[r²SCAN+rVV10] HfSr2Te4 (space group Pbam, no. 55): volume = 35 Å3/atom